Computed values

Task: estimate the PBEsol result for PtO₂F in C222₁, orthorhombic.
Answer: enthalpy of formation -0.4 eV atom⁻¹

Q: What does HSE06 give for Sn₂RbAgO₃ in R-3m, rhombohedral?
A: The enthalpy of formation is -1.0 eV atom⁻¹.

Task: estimate the r2SCAN result for Sc2Fe7 in C2/m (remark: doubtful: it includes the strain energy of another functional's geometry).
Answer: enthalpy of formation -0.1 eV atom⁻¹

Q: What does PET-OMat-S (machine-learned potential) give for B₄N₂PSb in Cm, monoclinic (remark: doubtful: it includes the strain energy of another functional's geometry)?
A: The enthalpy of formation is 0.0 eV atom⁻¹.